Simulation summary

r²SCAN predicts that a (1 1 0)-oriented Ge$_7$Si$_{25}$ surface (P1) (terminated by Ge$_4$Si$_4$ over Ge$_2$Si$_6$, from the bulk band edges) has a conduction band minimum below the vacuum level of 4.21 eV.
r²SCAN with HSE06 band edges gives Cl on the S site (ClS) in AuInS (P2$_1$/c) (in the growth that favours it most) (remark: further charges may be stable) a formation energy with the Fermi level at midgap of 0.50 eV.
r²SCAN with HSE06 band edges predicts that a Ta interstitial defect (Ta$_\text{i}$) in α-AlF$_3$ (R-3c) (in the growth that favours it most) has a formation energy with the Fermi level at midgap of 6.12 eV.
r²SCAN with HSE06 band edges predicts that a La vacancy defect (VLa) in La$_2$O$_6$RhY (P2$_1$/c) (in the growth that favours it most) (remark: further charges may be stable) has a formation energy with the Fermi level at midgap of -0.34 eV.
r²SCAN predicts that C$_2$Si$_2$U$_3$ (I4/mmm) has a DOS(E$_F$) (with SOC) of 0.71 per eV per atom.
HSE06 predicts that Tl on Li's site in LiTlS (P4/nmm) has a transition level (2+/0) above E$_v$ of 1.17 eV and a transition level (2+/0) below E$_c$ of 0.34 eV.
r²SCAN with HSE06 band edges gives antisite Nb on the Li sublattice (NbLi) in Li$_7$NbO$_6$ (R3) (site 3a at 0 0 0) (remark: The perfect crystal gains by a distortion that a defect or a carrier set off in another calculation, so it is probably unstable at 0 K, and these numbers are for the undistorted form) an unpaired electron number in the q = +4 state of 0.00, an unpaired electron number in the q = +3 state of 1, an unpaired electron number in the q = +2 state of 0.00, an unpaired electron number in the q = +1 state of 1, an unpaired electron number in the q = 0 state of 0.00 and an unpaired electron number in the q = -1 state of 1.
r²SCAN+rVV10 with HSE06 band edges predicts that an Au vacancy defect (VAu) in AuRbSe (Cmcm) (in the growth that favours it most) has a formation energy with the Fermi level at midgap of 0.15 eV.
r²SCAN with HSE06 band edges predicts that Br on Se's site in Sc2Se3 (Fddd) (site 16e at 0.37 0.12 0.12) (remark: further charges may be stable) has a donor level (+/0) above E$_v$ of 1.44 eV and a donor level (+/0) below E$_c$ of 0.02 eV.
r²SCAN gives a (10-10)-oriented BaPt surface (P6$_3$/mmc) (terminated by Ba over 2 Pt) an azimuthally averaged tensile surface stress of 1.7 N/m.
HSE06 gives Ho on the Pr site (HoPr) in CsPrS$_2$ (R-3m) (remark: 4f levels left out) a transition level (2+/0) above E$_v$ of 0.32 eV and a transition level (2+/0) below E$_c$ of 2.69 eV.
HSE06 predicts that a Si–vacancy defect pair (SiAl–VLa) in rhombohedral perovskite AlLaO$_3$ has an association energy (Si$_\text{Al}^{+}$ + v$_\text{La}^{2-}$ -> (Si$_\text{Al}$–v$_\text{La}$)$^{-}$, energy released on pairing) of 0.25 eV and an association energy (Si$_\text{Al}^{+}$ + v$_\text{La}^{3-}$ -> (Si$_\text{Al}$–v$_\text{La}$)$^{2-}$, energy released on pairing) of 0.34 eV.
r²SCAN+rVV10 predicts that the (201) surface of Ba2TiAs3 (Cmcm) (ending in Ba over As) has an E$_{surf}$ of 0.65 J/m².
r²SCAN with HSE06 band edges gives N on the S site (NS) in HgMg$_3$S$_4$ (Pmn2$_1$) (site 4b at 0.24 0.34 0.13) (remark: further charges may be stable) an unpaired electron number in the q = +3 state of 0.00, an unpaired electron number in the q = +2 state of 1, an unpaired electron number in the q = +1 state of 0.00 and an unpaired electron number in the q = -1 state of 0.00.
r²SCAN+rVV10 gives Ag$_2$CdS$_2$Se$_2$Sn (Fmm2) a closest Sn–S contact distance of 2.43 angstrom, a closest Ag–S contact distance of 2.51 angstrom, a closest Sn–Se contact distance of 2.54 angstrom and a closest Cd–S contact distance of 2.56 angstrom.
r²SCAN with HSE06 band edges gives F on O's site in AgBi3O2(PO4)2 (P1) (site 1a at 0.82 0.35 0.01) an unpaired electron number in the q = +1 state of 0.00, an unpaired electron number in the q = 0 state of 1 and an unpaired electron number in the q = -1 state of 0.00.
r²SCAN+rVV10 with HSE06 band edges gives an Ag vacancy defect (VAg) in Ag$_2$Ga$_2$Se$_3$Te (C2) an acceptor level (0/-) above E$_v$ of 0.04 eV and an acceptor level (0/-) below E$_c$ of 1.33 eV.
HSE06 gives a (1 1 0)-oriented AsBePSn surface (I2$_1$2$_1$2$_1$) (terminated by P over BeSn, from the bulk band edges) a valence band maximum below the vacuum level of 5.35 eV.
r²SCAN predicts that an Al–N defect pair (AlB–NB) in h-BN has an association energy (Al$_\text{B}^{0}$ + N$_\text{B}^{+}$ -> (Al$_\text{B}$–N$_\text{B}$)$^{+}$, energy released on pairing) of 0.53 eV and an association energy (Al$_\text{B}^{0}$ + N$_\text{B}^{0}$ -> (Al$_\text{B}$–N$_\text{B}$)$^{0}$, energy released on pairing) of 0.25 eV.
r²SCAN gives dilute-limit Al incorporation in Pb$_3$SZr$_5$ (P6$_3$/mcm) (remark: it replaces Pb; with a chemical potential of -1.05 eV for the replaced atom) a solution energy relative to the elemental solute of -1.30 eV.
HSE06 predicts that interstitial H in MgGeO3 (Pbca) has a transition level (+/-) above E$_v$ of 4.31 eV and a transition level (+/-) below E$_c$ of 0.68 eV.
r²SCAN with HSE06 band edges gives K on the Ba site (KBa) in Ba$_2$CaO$_6$U (C2/m) (remark: further charges may be stable) a transition level (+/-) above E$_v$ of 0.36 eV and a transition level (+/-) below E$_c$ of 3.75 eV.
r²SCAN+rVV10 predicts that a disordered solid solution of Cu$_2$ZnSi$_{0.75}$Ge$_{0.25}$Te$_4$ (I-42m) has an atomic volume of 26.3 A^3/atom.
r²SCAN+rVV10 predicts that ClH$_2$O$_2$Yb (P2$_1$/m) has an overall nucleus-to-nucleus thickness of the 2D sheet of 5.27 angstrom, a bulk interlayer spacing of 6.30 angstrom and a shortest interlayer contact of 2.46 angstrom.